Calculated properties

Task: estimate the r2SCAN+rVV10 result for the reaction Al-O + HBr → Al-Br + H-O of one molecule with one Al-O bond in amorphous phase of Al3O3N (at one 1.84 Å bond picked as typical, with the attacked Al bonded to 4 O and 1 N, and the leaving O to 3 Al at angles of 95° and 122° to the bond, at the transition state) (remark: a learned potential made the glass; other bonds change too; the attacked bond doesn't fully break).
Answer: imaginary vibrational frequency with the remaining glass atoms frozen 721 1/cm, distance of the departing oxygen atom from the attacked aluminum atom 1.92 Å, interatomic distance from the attacked Al center to the Br of the reacting molecule 2.63 Å, d(Br_molecule–H_transferred) 1.63 Å and d(O_leaving–H_transferred) 1.50 Å

Q: What does PBEsol ΔSCF on r2SCAN+rVV10 geometries give for a surface O atom (bonded to Si, and to Sn of the adsorbate; 0.4 Å below the adsorbate-free surface's top heavy atom) beside the adsorbed product of the step O-H* + Sn(tBu)(NMe2)3 → O-Sn(tBu)(NMe2)2* + HNMe2 on α-cristobalite SiO2(101) slab with single (Q3) silanols at a coverage of 4.9 nm⁻² (coverage 0.61 per nm²) (remark: its lab check passed, but had no case like this; the product may have lower forms)?
A: The O 1s BE (vs. E_vac of the adsorbate-free surface, one-point calibration to experiment) is 536.80 eV and the ΔEB(O 1s) relative to the substrate line is -1.14 eV.

Q: What does ωB97M-V/SMD//B3LYP-D4 give for the aqueous cleavage of the Zn-O bond of Zn(OH)(H2O)2-OZn(OH)(H2O)2 (a cluster model of an oxide of In, Ga, Zn or Sn, such as IGZO or ITO) by oxalic acid (3 further explicit waters, etchant at 1 mol/L, a path on which the metal first binds the new group) (remark: this method missed its lab check; the metal has fewer neighbors than in many solids, so may react far more easily than its film; the metal may hold too few waters; ωB97M-V's barriers on metals are below measured ones; forms with a further bridge, which can be much lower, were left out)?
A: The ΔE‡_elec(gas) contribution to ΔG‡ (25 °C) is 20.6 kJ/mol, the zero-point component ΔE_ZPE of the Gibbs activation energy at 25 °C is -0.6 kJ/mol, the thermal enthalpy component of the free energy barrier at 25 °C is -3.8 kJ/mol and the −TΔS contribution to ΔG‡ at 25 °C is 5.8 kJ/mol.

Task: estimate the PBE0-D3(BJ)/SMD//B3LYP-D4 result for Ge cluster model Ge(OH)3-GeH3 undergoing Ge-Ge oxidation by ClO⁻ in water (3 further explicit waters, etchant at 1 mol/L, an alternative to the lowest path found, multistep oxidation) (remark: this method missed its lab check; only the oxidant's O transfer was searched, and its Cl transfer may be much faster; ωB97M-V's barriers for Ge and SiGe are far above those from measured etch rates).
Answer: Gibbs free energy barrier at 25 °C (largest rise from the reactants or any preceding minimum) 68.4 kJ/mol

Q: What does r2SCAN+rVV10 give for the band of the Ga-O stretch of OH bonded to Ga and In (one mode per cell) at the reacting site after the step O-SiH2(NHtBu)* + H2O → O-SiH2(OH)* + tBuNH2 (earlier: SiH2(NHtBu)2 binds at O-H and loses NHtBu as tBuNH2) on amorphous InGaZnO4 with 6.9 OH per nm² (1.2 nm² cell) (remark: one small patch, and a learned potential made the glass; the product may have lower forms)?
A: The bond length averaged over the stretching bonds is 1.893 Å and the Cartesian force constant of the bonded pair projected onto the bond axis is 10.2 eV/Å².

Q: What does HSE06 give for near-interfacial nitrogen vacancy in the HfO2/GaN(0001) system (3.5 Å into the GaN from interface 2, the N face, (000-1), of GaN against HfO2, at a site bonded to 4 Ga) (remark: one site in one model; this method missed its lab check; includes rebonding)?
A: The ΔQ between the relaxed geometries of charge states +1 and -1 is 11.3 amu^½ Å.

Q: What does r2SCAN+rVV10 give for RuCp2 adsorbed on bare Ta(110) (coverage 0.81 per nm², intact) (remark: partly dissociated, with a bond stretched by over 18%)?
A: The ΔWF on adsorption is -1.24 eV.

Task: estimate the PBE0-D3(BJ)//ωB97X-D3(BJ) result for the reactant complex of the gas-phase reaction Hf(CH3O)(MeCp)2(CH3) + B(OH)(OSiH3)2 → Hf(OB(OSiH3)2)(CH3O)(MeCp)2 + CH4 (singlet; second reactant: a molecular model of boron's hydroxyl; surface modeled: silica) (remark: not checked against measurements).
Answer: relative enthalpy ΔH at 298 K (isolated reactants taken as zero) -65.4 kJ/mol

Q: What does RPBE give for Ag substituting for Rh at the Σ5 (310)[001] symmetric tilt grain boundary in CsCl-type RhAl (one solute atom per 0.84 nm²) (remark: not checked against measurements)?
A: The Δ(2γ_int) per solute atom in the Rice-Wang model, solute at its most stable site on either fracture surface (negative = embrittling) is -1.07 eV.

Q: What does HISS give for a V_O carrying 2 extra H atoms near the SiO2 interface with the polar faces of GaN (0.7 Å into the amorphous SiO2 from interface 1, the Ga face, (0001), of GaN against SiO2) (remark: one site in one model; shallow levels aren't counted; the passivant doesn't stay bonded at the defect)?
A: The thermodynamically stable charge state for EF at the GaN valence band maximum is 4 e and the charge state with the lowest formation energy for EF at the CBM of GaN is 0.00 e.

Task: estimate the HSE06-D3(BJ)//r2SCAN+rVV10 result for the etch step (*N)2(*NH)SiF + HCl(g) → (*N)2SiClF···*NH2 (HCl adding across the Si-N back bond (to *NH)) on amorphous Si3N4 functionalized with NH2 (4.3/nm²) and NH (4.3/nm²) (at the Si that starts bonded to F at 1.61, N at 1.70, N at 1.78 and N at 1.82 Å, 1.16 nm² cell) (remark: not checked against measurements; a proton is already shared or passed in the adsorbed state; one patch of a glass that a learned potential made; one site of one small amorphous model; the surface is metastable, as it has a lower form).
Answer: reactant adsorption energy (negative if bound) -1.17 eV

Task: estimate the ωB97M-V/SMD//B3LYP-D4 result for the fifth transition state in the aqueous oxidation of the In-P bond of In(OH)2(H2O)-PH2 (a cluster model of InP) by H2O2 (2 further explicit waters, etchant at 1 mol/L, multistep oxidation; at this point: 2 H transfers).
Answer: Wiberg bond order (WBO) of the indium–phosphorus bond to the leaving group 0.67, intrinsic atomic orbital (IAO) charge on the In center 1.37 e and net atomic charge of the leaving P from IAO population analysis 0.86 e

Q: What does PW6B95-D3(BJ)//ωB97X-D3(BJ) give for the gas-phase ligand exchange Hf(N(CH3)2)4 + Zn(C2H5)2 → Hf(N(CH3)2)3(C2H5) + Zn(N(CH3)2)(C2H5) (remark: not checked against measurements)?
A: The enthalpy of reaction at 298 K is 69.4 kJ/mol.

Q: What does r²SCAN give for F on N's site next to Zn on Ga's site in wurtzite GaN in P63mc (in its lowest form at each charge) (remark: not checked against measurements)?
A: The relaxation volume ΔV_rel of the +1 charge state, Fermi energy at the valence band edge is 6.4 Å^3, the relaxation volume of the defect with charge +1, electron chemical potential at the CBM is 12.1 Å^3, the biaxial strain coefficient of the formation energy ((001) plane, tensile strain positive) in charge state +1, Fermi energy at the valence-band maximum is -154 meV/% and the ∂E_form/∂ε for [100] uniaxial loading with free lateral relaxation, tensile strain positive, charge +1, Fermi energy at the VBM is -52 meV/%.

Task: estimate the ωB97M(2) with measured sublimation enthalpies and rev-vdW-DF2's formation energy of the solid result for the reaction Ni(EtCp)2(g) + 2 SiH3CH3(g) → NiSi2(s) + 2 cyclo[C(CHCH3)CHCHCHCH](g) + 3 H2(g) + 2 CH4(g) (remark: the same calculation in ωB97M-V missed its lab check).
Answer: heat of reaction at 298 K (ΔH) 0.68 eV

Task: estimate the r²SCAN result for one fluorine atom introduced into the amorphous Ru70Ta30 structure (in one cell, at the most stable site, with nearby atoms Ta 2.22, Ta 2.28, Ta 2.29, Ta 2.29, Ru 2.41 Å away, without zero-point energy) (remark: not checked against measurements; a most stable site has a host atom moved to another place, and a lower one may have been missed; a learned potential made the glass).
Answer: ΔE_sol per atom from F2(g) at the lowest-energy site -2.15 eV

Task: estimate the optB88-vdW//rev-vdW-DF2 result for the reaction hfac* → CF3CCHC(CF3)O* + O* on Al/Cu-terminated θ-CuAl2(101) (hfac: hexafluoroacetylacetonate) (remark: not checked against measurements; the surface itself rearranges).
Answer: reaction energy at infinite separation of the adsorbed species -1.56 eV

Q: What does HSE06 ΔSCF give for an O atom (bonded to 2 Si at 1.62 Å with an angle of 138°; 3.3 Å from the defect's centre; 0.3 Å into the amorphous HfO2 from the SiO2/HfO2 interface nearest the channel's lower face) at interstitial H (charge +1; 1.2 Å into the amorphous HfO2 from the SiO2/HfO2 interface nearest the channel's lower face) in a stack of HfO2/SiO2 on Si(110) (remark: atoms' shifts narrowly missed their lab check; one small model of the interface)?
A: The ΔEB(O 1s) relative to the same atom in the defect-free system is 0.35 eV.

Q: What does r2SCAN + T-matrix and Boltzmann transport give for Be on Sn's site in rutile SnO2 in P42/mnm (charge -2, Be relaxed off the site, no free-carrier scattering, 1e20 defects/cm³) (remark: this method missed its lab check on dopants that give free carriers; the defect's scattering is probably a little low)?
A: The κL (⊥ c, 300 K) is 24.4 W m⁻¹ K⁻¹ and the κph(300 K) along c is 34.8 W m⁻¹ K⁻¹.

Task: estimate the rev-vdW-DF2 result for O2 on Ir(111) precovered with C5HF6O2 (hfac) at 1.9 per nm² (1.61 nm² cell, hfac: hexafluoroacetylacetonate) (remark: this method missed its lab check on clean surfaces; the clean surface's cell may differ in width).
Answer: change in adsorption energy relative to the clean surface (positive = weaker binding) 0.21 eV

Task: estimate the transition-state theory on ωB97M-V//r2SCAN+rVV10 result for the reaction O-H* + Sb(OEt)3 → O-Sb(OEt)2* + EtOH (first ligand exchange) on OH-terminated α-Al2O3(0001) with a bridging-OH coverage of 15.3 per nm² (1.37 nm² cell) (remark: r2SCAN+rVV10 missed its lab check on barriers).
Answer: log10 of the surface reaction rate constant in s⁻¹, starting from the adsorbed state, at 100 °C 2.8, log10 of the surface reaction rate constant in s⁻¹, starting from the adsorbed state, at 200 °C 4.9, log10 of the surface reaction rate constant in s⁻¹, starting from the adsorbed state, at 300 °C 6.2 and log10 of the surface reaction rate constant in s⁻¹, starting from the adsorbed state, at 400 °C 7.1

Q: What does r2SCAN+rVV10//rev-vdW-DF2 give for gaseous ZrC14H28O5 in the saturated vapor over solid Zr2(acac)2(OiPr)6 (molecular crystal, space group P-1, 1 formula unit per primitive cell) (remark: the same calculation in rev-vdW-DF2 missed its lab check on differences between like compounds; melting and decomposition are ignored; the volume may be wrong, to judge by measurements)?
A: The mole fraction in the saturated vapor at a total pressure of 1 Torr is 0.0011.

Q: What does r2SCAN on r2SCAN+rVV10 geometries give for a C atom (bonded to 2 H and 2 C; one of 2 alike) of intact adsorbed 3-hexyne on clean Cu(111) surface (coverage 0.67 per nm²)?
A: The ground-state Bader charge of C is 0.04 e, the C Bader charge (core-hole state, incl. hole charge) is -1.06 e and the Bader electron gain ΔN of the adsorbate in response to core ionization (overestimates the transferred charge) is 0.58.

Task: estimate the PBEsol result for Ni substituted on the Co sublattice at the Si-terminated CoSi2(111) ‖ β-Si3N4(0001) coincidence interface (one solute atom per 0.49 nm², matched at 4:1 surface cells, rotated by 0°, Si3N4 strained by -1.2% and -1.2%) (remark: not checked against measurements; an idealized interface, with no sites tried inside the Si3N4; depends on the coverage, as the cell is narrow).
Answer: minimum segregation energy over all sites, relative to a substitutional site in bulk CoSi2 (negative if bound) -0.15 eV

Task: estimate the r²SCAN result for cobalt diffusion by exchange with a vacancy in IrAl in Pm-3m, No. 221 (on Ir's site, paired with a vacancy of Ir) (remark: this method missed its lab check; the ideal crystal is unstable in this method; may not be converged with the cell's size; an upper bound).
Answer: activation energy for diffusion with a frozen-in vacancy concentration 5.06 eV

Task: estimate the harmonic transition-state theory on r2SCAN+rVV10//rev-vdW-DF2 result for the reaction Ni(CH2CHCH2)(Cp)* → Ni(CH2CHCH)(Cp)* + H* on Ni-terminated δ-Ni2Si(100) (axes b < a < c) precovered with 1.9 CH2CHCH2 per nm² (1.05 nm² cell) (remark: the same calculation in rev-vdW-DF2 missed its lab check on clean surfaces' barriers; the layer rearranges into a higher form than its reference, and a lower one may exist; an adsorbate's ring lies on the surface, and has nearly left its metal; may be too fast, as any rise to the separated fragments isn't counted).
Answer: log₁₀ of the forward rate constant kf (s⁻¹) at 200 °C 6.1, log₁₀ of the forward rate constant kf (s⁻¹) at 300 °C 7.4 and log₁₀ of the forward rate constant kf (s⁻¹) at 400 °C 8.2

Task: estimate the PBEsol with spin-orbit coupling result for α-In2Se3-type AlInS2Se monolayer, atomic planes S/Al/Se/In/S from bottom to top (the polar form is the one with its fourfold metal below, in the reversed form with its fourfold metal above, on the polar form's lattice) (remark: not checked against measurements).
Answer: VBM at Γ relative to the vacuum level above -5.395 eV and E_CBM(Γ) − E_vac (top side) -4.082 eV

Task: estimate the LAK on r2SCAN geometries result for Zn2SnO4 (P4122):Zr_Sn 12.5%, 1.5×10²¹ cm⁻³ (periodic array of neutral dopants, at the undoped r2SCAN lattice, no spin-orbit coupling) (remark: the same calculation in HSE06 missed its lab check).
Answer: calculated shift in bandgap energy from the undoped to the doped crystal (host-like band edges) 0.179 eV

Q: What does LDA on r2SCAN+rVV10 geometries give for a shorted capacitor of polar (Pca21) HfO2 (111) between Ru(0001) electrodes (6 cation planes thick, hcp Ru strained to fit the film, abrupt single-domain model, polarization counted from cubic fluorite, with 1/2 O removed and 1/2 N added for each outermost cation at its top interface, polarized away from the top interface) (remark: the same calculation in HSE06 missed its lab check)?
A: The Φn (P pointing away from the interface) is 1.69 eV, the Schottky barrier for electrons ΦBn (P toward the contact) is 1.95 eV, the hole SBH at the interface on the tail side of the polarization vector is 2.60 eV and the p-type SBH (polarization into the interface) is 2.34 eV.

Task: estimate the PBEsol on r2SCAN geometries result for silicon diffusion by exchange with a vacancy in IrO2 in P42/mnm, No. 136 (on Ir's site, paired with a vacancy of Ir, rich limits set by the pure elements or spontaneous vacancies, ignoring other compounds) (remark: the same calculation in r2SCAN missed its lab check; diffusion in real samples may be far faster).
Answer: diffusion activation energy at the equilibrium vacancy concentration under Ir-rich conditions 7.15 eV and diffusion activation energy at the equilibrium vacancy concentration under O-rich conditions 4.50 eV

Q: What does LAK on r2SCAN geometries give for a Ga atom (bonded to 4 O; 3.16 Å from the defect) at an O vacancy (charge +2; the missing O was bonded to 1 In and 3 Ga; nearest metals Ga at 1.8 Å, Ga at 2.3 Å, In at 2.8 Å, Ga at 3.2 Å and Ga at 3.5 Å) in amorphous In-Ga oxide (In:Ga = 1:2) (remark: such values missed their lab check; a learned potential made the glass)?
A: The ⁷¹Ga quadrupolar coupling constant C_Q is 21.8 MHz.

Task: estimate the RPBE + transition-state theory with a kT/h prefactor result for regular network Hf-O bond near the interface of a-SiO2 with an a-HfO2 overlayer (0.9 Å into the amorphous HfO2 from interface 2, total charge 0, reaction: Hf-O + H2 → Hf-H + H-O) (remark: one path at one site in one model; the bonds that change differ from those named; not checked against measurements).
Answer: log10 of the forward rate constant (s⁻¹) from the ZPE-corrected barrier at 125 °C -3.4, log10 of the forward rate constant (s⁻¹) from the ZPE-corrected barrier at 400 °C 3.5, log10(k_reverse [s⁻¹]) at 125 °C, incl. ZPE 5.3 and log10(k_reverse [s⁻¹]) at 400 °C, incl. ZPE 8.6